DFT results

r2SCAN+D3(BJ) predicts that NbSn2S4Se2 [C2/m, #12] has a density of states within about 0.2 eV of the Fermi level of 0.224 states/eV per atom.

DFT (LDA) gives a (110) film of MnCoPtGa (about 8 Å thick, with Ir for the outermost Co) a density of states within about 0.2 eV of the Fermi level of 0.555 states/eV per atom, a spin polarisation near the Fermi level of 15.16 % and a largest spin moment on one atom of 3.802 μB.

DFT-r2SCAN predicts that a (11-20) film of Ni2AgIn2 (about 9 Å thick, with Pd for the outermost Ag) (remark: doubtful) has a density of states within about 0.2 eV of the Fermi level of 0.507 states/eV per atom.

DFT-HSE06 gives a (100) film of PtTe5 (about 10 Å thick, with S for the outermost Te) a density of states within about 0.2 eV of the Fermi level of 0.280 states/eV per atom.

DFT-HSE06 gives the (001) surface of Ti2MoGe6 [C222, #21] (6.7 Å film) a density of states within about 0.2 eV of the Fermi level of 0.574 states/eV per atom.

DFT (LDA) gives the (001) surface of TaRhSi [Pnma, #62] (10.9 Å film) a density of states within about 0.2 eV of the Fermi level of 0.664 states/eV per atom.

HSE12s gives the (110) surface of TiNbV [P4/nmm, #129] (6.7 Å film) a density of states within about 0.2 eV of the Fermi level of 0.946 states/eV per atom.

DFT-r2SCAN gives a (111) film of Ag3ZnIn8 (about 11 Å thick, with Al for the outermost In) (remark: doubtful) a density of states within about 0.2 eV of the Fermi level of 0.336 states/eV per atom.

TM predicts that the (110) surface of Ir2ZnGa [P4/mmm] (10.6 Å film) (remark: doubtful) has a density of states within about 0.2 eV of the Fermi level of 0.491 states/eV per atom.

DFT-HSE06 predicts that the (001) surface of Ti2VSi6 [C222] (19.4 Å film) has a density of states within about 0.2 eV of the Fermi level of 0.338 states/eV per atom.

DFT (LDA) gives the (10-10) surface of U2Ni3Al [P63/mmc, #194] (4.5 Å film) a density of states within about 0.2 eV of the Fermi level of 2.276 states/eV per atom, a spin polarisation near the Fermi level of 34.41 % and a largest spin moment on one atom of 1.492 μB.

DFT-r2SCAN gives the (110) surface of RuB (ruthenium monoboride) [I41md, #109] (9.0 Å film) a density of states within about 0.2 eV of the Fermi level of 0.687 states/eV per atom.